{"compound": "Pb₃As₄", "space_group": "P4̄3m", "method": "DFT-PBEsol", "remark": "without LO-TO splitting", "highest optical phonon frequency at Γ [cm^-1]": 174}
{"compound": "TiSn", "space_group": "P6₃/mmc", "method": "DFT-r2SCAN", "average volume per atom [Å³/atom]": 22.2}